First-principles data

Q: What does HSE06 give for the tantalum titanium aluminum nitride Ta2TiAlN2 (P4/nmm)?
A: The formation energy is -0.7 eV/atom.

Q: What does r²SCAN+D3(BJ) give for ordered TiMoS2.5Se1.5 (P3m1) (shear strain of +1.12% between the [11-20] and [1-100] directions) (remark: without LO-TO splitting)?
A: The highest zone-center phonon frequency is 446 cm-1.

Task: estimate the LDA result for ordered HgS0.75Te0.25 (P-4m2) (remark: doubtful: it includes the strain energy of another functional's geometry).
Answer: formation energy -0.2 eV/atom

Q: What does r²SCAN+D3(BJ) give for the lithium sulfide LiS8 (P-1) (pressure: 1.5 GPa) (remark: without LO-TO splitting)?
A: The highest zone-center phonon frequency is 721 cm-1.

Q: What does SCAN+rVV10 give for B2 VRu (-2% equibiaxial strain in (111))?
A: The density of states within about 0.2 eV of the Fermi level is 1.410 states/eV per atom, the mean Fermi velocity is 3.378 10⁵ m/s, the energy relative to the unstrained cell is 11.89 meV/atom and the mean in-plane stress, positive in tension is -8.253 GPa.

Task: estimate the PBEsol result for Ti6PtPd intermetallic (Pm-3).
Answer: Poisson's ratio (Hill average) 0.343, longitudinal speed of sound in a polycrystal 5.472 km/s, transverse speed of sound in a polycrystal 2.674 km/s and elastic Debye temperature 358.5 K

Q: What does HSE06 give for Sc3AlAsS3 (Immm)?
A: The volume is 18 Å³/atom.

Q: What does r2SCAN give for La3CuNi (Cmcm)?
A: The calculated band gap is 0.0 eV.

Q: What does PET-OMAD-S (machine-learned potential) give for KBaYWO6 (F-43m)?
A: The shear modulus (Hill average) is 77.00 GPa, the Young's modulus (Hill average) is 195.3 GPa, the elastic constant C11 is 291.9 GPa, the elastic constant C12 is 65.00 GPa, the elastic constant C44 is 59.15 GPa and the Poisson's ratio (Hill average) is 0.269.

Task: estimate the r²SCAN+D3(BJ) result for HfZr2S3Te3 (Cm).
Answer: density of states within about 0.2 eV of the Fermi level 0.154 states/eV per atom

Q: What does rVV10 give for Na2MoBr6 (R-3) (-3% uniaxial strain along [11-20]) (remark: without LO-TO splitting)?
A: The highest zone-center phonon frequency is 223 cm-1.

Task: estimate the PET-OMat-S (machine-learned potential) result for ScZrRuPt intermetallic (F-43m) (remark: without LO-TO splitting).
Answer: highest zone-center phonon frequency 234 cm-1

Q: What does r2SCAN give for BGa3P3Sb (P3m1)?
A: The density is 4.523 g/cm³, the mean distance to the nearest neighbour is 2.263 Å, the lattice constant a is 3.797 Å, the lattice constant c is 12.78 Å and the mean distance from the B site to its 4 nearest neighbours is 2.201 Å.

Q: What does PBEsol+D3(BJ) give for ordered BaCaZn0.5Cd0.5S3 (Amm2) (remark: doubtful: it includes the strain energy of another functional's geometry)?
A: The energy of mixing from BaCaZnS3 and BaCaCdS3 in the Cmcm structure is 2.368 meV/atom.

Task: estimate the PBEsol result for BaRhCu2 intermetallic (R3m) (remark: without LO-TO splitting).
Answer: highest zone-center phonon frequency 240 cm-1

Task: estimate the r2SCAN result for LaAgIn3 intermetallic (I4mm).
Answer: volume 26 Å³/atom

Task: estimate the HSE06+D3 result for Mg2H2O3 (P-3m1).
Answer: calculated band gap 5.8 eV

Task: estimate the r²SCAN+SOC result for the niobium tungsten vanadium carbide NbW2VC4 (Cmm2).
Answer: calculated band gap 0.0 eV

Q: What does rigid-ion Morse (force field) give for the nickel zirconium oxide NiZrO3 (R-3) (biaxially strained by +1.5% in the (10-10) plane, cell otherwise fixed) (remark: without LO-TO splitting)?
A: The highest zone-center phonon frequency is 762 cm-1.

Q: What does r2SCAN give for Zr2Al3 intermetallic (P4/m)?
A: The phonon-limited resistivity at 300 K is 33 μΩ cm.

Q: What does PBEsol give for the hafnium iridium silicide HfIrSi2 (Pmn21)?
A: The lowest optical phonon at the zone centre (negative if imaginary) is 73.59 cm⁻¹, the electron-phonon coupling constant λ is 0.725 and the electrons' mean free path at 300 K is 2.578 nm.

Task: estimate the HSE12s+SOC result for Cs2RbAsF6 (Fm-3m).
Answer: calculated band gap 5.9 eV

Task: estimate the SevenNet-l3i5+D3(BJ) (machine-learned potential) result for AlSeI (C2/m).
Answer: volume 32 Å³/atom

When KTaO3 (Pm-3m) is measured, the band gap is 3.6 eV (n-type).
Q: What does DD-RSH-CAM give for cubic potassium tantalate (shear strain of +1.8% between the [001] and [110] directions)?
A: The calculated band gap is 4.6 eV.